Computed values

surface reaction H2O_ads → OH_ads + H_ads on Ru(10-15) with 13.3 × 10¹⁴ cm⁻² of preadsorbed O, slab cell with a surface area of 1.35 nm²
functional: RPBE//rev-vdW-DF2
remark: not checked against measurements; the layer rearranges into a higher form than its reference, and a lower one may exist; the search may have missed a lower arrangement of the layer
reaction energy (each species adsorbed separately): 1.24 eV

surface reaction SiCl(CH3)3_ads → Si(CH3)3_ads + Cl_ads on single-crystal Ni(111)
functional: RPBE//rev-vdW-DF2
remark: not checked against measurements
reaction energy (each species adsorbed separately): -0.19 eV

tBuCOOH adsorbed on amorphous Al2O3 with 7.2 OH per nm², coverage 0.90 per nm², intact
functional: RPBE-D3//r2SCAN+rVV10
remark: not checked against measurements; one small patch, and a learned potential made the glass; the surface is metastable, as it has a lower form
adsorption energy (negative if bound): -1.30 eV

gas-phase dissociation GeMe(OMe)2⁻ → Ge(OMe)2⁻ + CH3
functional: ωB97M-V//ωB97X-D3(BJ)
remark: not checked against measurements
dissociation energy at 0 K: 2.77 eV

2×1-reconstructed Si(100) surface with each dimer atom capped by a single hydrogen atom, reaction Si-H* + Si2H6 → Si-SiH3* + SiH4 (ligand exchange on a hydrogen-ended surface), A_cell = 1.18 nm²
functional: HSE06-D3(BJ)//r2SCAN+rVV10
remark: not checked against measurements
activation barrier (from the adsorbed state): 2.25 eV
transition-state energy (relative to the separated reactants): 1.71 eV
reverse barrier (from the adsorbed products): 2.33 eV
overall barrier (largest rise from any state to a later one, desorption included): 2.25 eV

Al3Zr4 in P6/mmm, Zr on Al's site paired with one Al vacancy
functional: DFT (r2SCAN)
remark: this method missed its lab check on diffusion in compounds; uses lower magnetic states in which it wasn't relaxed
migration barrier (in the basal plane): 2.16 eV
activation energy of diffusion, formation plus migration (in the basal plane, stoichiometric crystal at 300 °C): 4.93 eV
migration barrier counted from the lowest metastable state on its path (in the basal plane): 1.29 eV

CH3-functionalized a-SiO2 with 4.1 Si-CH3 sites per nm², N atom (in a molecule with no bond to the surface; bonded to H, C and N; donating an H bond to O) of intact adsorbed 1,2,4-triazole, adsorption density 0.69 nm⁻²
functional: r2SCAN on r2SCAN+rVV10 geometries
remark: one small patch, and a learned potential made the glass
Bader charge of N (ground state): -0.91 e
Bader charge of N (with the core hole, counting its charge): -1.02 e
adsorbate's gain of Bader electrons with the core hole (which overstates the charge transfer): 0.10

Ir(111) with one fcc-bound O atom per four top-layer Ir atoms (2×2 periodicity), N atom (bonded to N, and to Ir of the surface) of intact adsorbed N2O, adsorption density 0.98 nm⁻²
functional: r2SCAN ΔSCF on r2SCAN+rVV10 geometries
remark: at best metastable, as a reacted form is lower
core-level N 1s binding energy (from the Fermi level, calibrated to one measured line): 400.69 eV

the gas-phase dissociation GeH(NH2)3 → Ge(NH2)3 + H
functional: PBE0-D3(BJ)//ωB97X-D3(BJ)
remark: not checked against measurements
bond dissociation energy at 0 K: 3.27 eV

polar orthorhombic (Pca21) ZrO2 with Se on 1.56% of the anion sites, stress-free Zr32O63Se cell, monodomain, 1 = long axis, 3 = polarization direction with fluorite as the nonpolar reference
functional: r2SCAN+rVV10
remark: not checked against measurements
piezoelectric constant d33: -2.8 pm/V
piezoelectric constant d31: -2.5 pm/V
piezoelectric constant d32: -3.4 pm/V
piezoelectric constant d15: -3.1 pm/V
piezoelectric constant d24: 9.2 pm/V
piezoelectric constant d33,f of a clamped film (along c): -4.73 pm/V

initially bare Si0.5Ge0.5(100), with buckled dimers (p(2×2)), after adsorbing 4.9 Br per nm², removal of one surface atom as GeBr(g), 1.23 nm² slab cell
functional: RPBE//r2SCAN+rVV10
remark: not checked against measurements; an upper bound; one random arrangement of the alloy
removal energy (at the easiest site found, with any ligands taken from the surface): 3.58 eV

initially bare Cu(110), after adsorbing 16.7 O per nm², reaction 1/2 O2(g) → O(surface), 0.72 nm² cell
functional: RPBE//r2SCAN+rVV10
remark: r2SCAN+rVV10 missed its lab check; a rebuilt layer, which a real surface needn't reach; r2SCAN+rVV10's magnetism here may be an artefact
mean reaction energy (from zero up to this coverage): -1.00 eV
mean reaction energy (from 11.2 per nm² up to this coverage): -0.61 eV

InGaZnO4 quenched into the amorphous state at 270 K ps⁻¹, Ga atom (neighbours O at 1.79, 1.89 and 1.90 Å; nearest metal Ga at 2.98 Å; 1.7 Å from the defect) with the most spin in its sphere at an O vacancy (charge +1; the missing O was bonded to 1 In, 1 Ga and 2 Zn; nearest metals Ga at 1.7 Å, In at 2.4 Å, Zn at 2.4 Å, Zn at 2.9 Å and Zn at 3.4 Å)
functional: DFT (r2SCAN)
remark: a learned potential made the glass; the structure isn't a minimum in HSE06; this form is never the stable one in HSE06
net s spin on the atom (in its PAW sphere): 0.076 electrons
net p spin on the atom (in its PAW sphere): 0.091 electrons
net d spin on the atom (in its PAW sphere): 0.013 electrons

gas-phase ion-pair formation e⁻ + GeH3(NMe2) → GeH3⁻ + NMe2⁺ + e⁻
functional: CCSD(T)//ωB97X-D3(BJ)
remark: not checked against measurements; a ground state's spin is unsure; the ion is taken intact, though it has a lower isomer
thermochemical threshold energy at 0 K: 10.42 eV

a-HfO2 (6.7 OH/nm²), reaction C6H11O* + H2O → C6H12O + OH* at a full inhibitor layer of 3-hexyne (bound by hexyne + H* → C6H11*; 2.5 per nm²), A = 1.19 nm², P = 10 Pa
functional: transition-state theory on r2SCAN+rVV10
remark: this method missed its lab check on layers' densities and losses; one patch of a glass that a learned potential made
Arrhenius activation energy of the reaction from the adsorbed state (250 °C): 0.79 eV
log10 of the prefactor of the reaction from the adsorbed state in s⁻¹ (250 °C): 12.8
log10 of the rate constant of the reaction from the adsorbed state in s⁻¹ (250 °C): 5.2
log10 of the reverse rate constant in s⁻¹ (250 °C): 13.0
Arrhenius activation energy of desorption of the gaseous product (250 °C): 0.60 eV
log10 of the prefactor of desorption of the gaseous product in s⁻¹ (250 °C): 18.3

one W atom on free-standing monolayer 1H-MoS2 with two neighbouring empty S columns
functional: HSE06+rVV10 on r2SCAN+rVV10 geometries
remark: the same calculation in r2SCAN+rVV10 missed its lab check
binding energy (at its deepest site, against the free atom, positive if bound): 6.85 eV
energy relative to the free atom (at the transition state for passing through): -4.82 eV
energy relative to an adatom on the pristine sheet (at its deepest site): -5.02 eV
energy relative to an adatom on the pristine sheet (at the transition state for passing through): -2.98 eV

gas-phase dissociation TaMe3 → TaMe2 + CH3
functional: r2SCAN-D4//ωB97X-D3(BJ)
remark: not checked against measurements; a ground state's spin is unsure
bond dissociation energy at 0 K: 2.99 eV

amorphous Si3N4 with 4.3 F and 4.3 NH per nm², reaction N-H* + HfCp(NMe2)3 → N-Hf(C5H5)(NMe2)2* + HNMe2 (HfCp(NMe2)3 = (cyclopentadienyl)tris(dimethylamido)hafnium), 1.16 nm² cell
functional: r2SCAN+rVV10
remark: crowded by its periodic images; one patch of a glass that a learned potential made; other bonds change too; the slab has a lower form
H-N distance at the transition state (a bond that the reaction forms): 1.45 Å
Hf-N distance at the transition state (a bond that the reaction forms): 2.25 Å
N-H distance at the transition state (a bond that the reaction breaks): 1.21 Å
Hf-N distance at the transition state (a bond that the reaction breaks): 2.23 Å
lower bound on the transition state's imaginary frequency: 915 cm-1
zero-point correction to the transition-state energy (relative to the separated reactants): 0.08 eV

a-MoO3 surface (4.1 OH nm⁻²) representing the native oxide of molybdenum, MoCl5 adsorbed on a full inhibitor layer of 3-hexyne (bound by hexyne + H* → C6H11*; 2.7 per nm²), less one molecule per cell,, A = 1.46 nm², P = 10 Pa
functional: transition-state theory on optB88-vdW//r2SCAN+rVV10
remark: not checked against measurements; one patch of a glass that a learned potential made; with estimated vibrations
log10 of the equilibrium fractional coverage by the intact molecule, ignoring reactions (400 °C): -7.4

gas-phase dissociative electron attachment e⁻ + MoO(Me-amd)2 → MoO(Me-amd) + Me-amd⁻, Me-amd: N,N'-dimethylacetamidinato
functional: B2GP-PLYP-D3(BJ)//ωB97X-D3(BJ)
remark: not checked against measurements
thermochemical threshold energy at 0 K: 3.17 eV

parallel-plate capacitor of wurtzite-type Al0.67Sc0.33N(0001) with both W(110) plates grounded, t = 8 cation layers, ordered zigzag chains of minority cations, bcc W strained to film, monodomain, abrupt interfaces
functional: PBEsol with a finer k-mesh on r2SCAN+rVV10 geometries
remark: the same calculation in HSE06 missed its lab check
electron barrier (interface that the polarization points away from): 0.76 eV
electron barrier (interface that the polarization points toward): 1.22 eV
hole barrier (interface that the polarization points away from): 2.10 eV
hole barrier (interface that the polarization points toward): 1.64 eV

Hf(OEt)4 adsorbed on TiN(111), with a full layer of O in the places of the next N, coverage 0.68 × 10¹⁴ cm⁻², molecular state
functional: rev-vdW-DF2
remark: not checked against measurements; an idealized termination; counts from the monomer, though the vapour can be largely dimers; at best metastable, as a reacted form is lower in r2SCAN+rVV10; a bond of the surface opens
adsorption energy (negative if bound): -1.66 eV

an isolated pair of neutral Al and Tl atoms, lowest electronic state found, relative to the separate atoms
functional: scalar-relativistic CCSD(T)
remark: not checked against measurements; lacks spin-orbit coupling, which matters here
interaction energy (1 Å apart): 134.4 eV
interaction energy (1.1 Å apart): 86.18 eV
interaction energy (1.2 Å apart): 56.25 eV
interaction energy (1.3 Å apart): 37.27 eV
interaction energy (1.4 Å apart): 24.92 eV
interaction energy (1.5 Å apart): 16.67 eV

surface reaction BCl2_ads → BCl_ads + Cl_ads on single-crystal W(110)
functional: r2SCAN+rVV10//rev-vdW-DF2
remark: the same calculation in rev-vdW-DF2 missed its lab check
activation barrier from the adsorbed reactant: 0.06 eV